Rb₂CoO₃ (Cmcm) | HSE06 | calculated band gap: 3.1 eV
RbKO (P4̄3m) | HSE06 | calculated band gap: 2.9 eV
LiMnRuBr₆ (P1̄) | r2SCAN+U+rVV10 | calculated band gap: 0.3 eV
Y3O3N (Pm-3m) | r2SCAN | calculated band gap: 2.0 eV
LiAs (P2₁/c) | GW (G0W0@r2SCAN) | calculated band gap: 1.2 eV
K2CeS3 (Cmmm) | HSE06 | calculated band gap: 1.7 eV
Sr₂ZrTiO₆ (I4/m) | PBE | calculated band gap: 2.6 eV
AlOCl (Pca2₁) | HSE06+D3 | calculated band gap: 5.7 eV
MgIrO₄ (I4₁md) | r2SCAN | calculated band gap: 0.0 eV
Cs2SrCaH6 (Fm-3m) | HSE06 | calculated band gap: 4.1 eV
MgSiF₆ (P312) | r2SCAN0 | calculated band gap: 11.8 eV
CsCo₂Cl₅ (Cmmm) | r2SCAN+U+rVV10 | calculated band gap: 2.9 eV